{"formula": "Co3Ni", "sg": "P6_3/mmc", "case": "(0001) face, slab thickness = 7.9 Å", "xc": "HSE06 hybrid DFT", "remark": "doubtful: the cells may be in different spin or electronic states, so their differences needn't come from the stated change", "work function [eV]": 4.5}
{"formula": "ordered Hf0.8Zr0.2S1.6Te0.4", "case": "substitutional Cl impurity at the S site (ClS) (site 2 of 4) in a sheet, sublattice concentration 1/24", "xc": "r2SCAN meta-GGA", "work function [eV]": 4.9}
{"formula": "SnTiNb2S8", "case": "sheet", "xc": "HSE06 hybrid DFT", "work function [eV]": 5.9}
{"formula": "Sc5GeS4", "case": "(110) film, about 12 Å thick ({210} on the underlying cubic axes)", "xc": "optB88-vdW", "work function [eV]": 3.0}